compound & space group & case & method & result \\
\hline
SnHgCu$_2$Te$_2$Se$_2$ & C2 & - & r2SCAN+rVV10 & volume 27 Å³ per atom \\
ScAsTe & Pnma & - & AMSET (on r2SCAN's bands) & mobility of electrons in the cell 305.9 cm²/(V s); mobility of holes in the cell 372.2 cm²/(V s) \\
NbSi & Cmcm & (111) surface & r2SCAN & surface energy 1.4 J/m² \\
Ga$_2$Co$_4$FeV & R-3m & - & r2SCAN & volume 12 Å³ per atom \\